Calculated properties

Ba2CaO3 (Immm)
functional: BEEF-vdW
formation energy: -2.73 eV/atom

Cu2O6RbSc3 (C2/m)
functional: CAM-B3LYP
calculated band gap: 7.13 eV

AuRhSe2 (R-3m)
functional: PET-OMat-S (machine-learned potential)
volume: 22.7 Å³/atom

Be2HgZnTe4 (Pmm2)
functional: DFT-PBEsol
formation energy: -0.27 eV/atom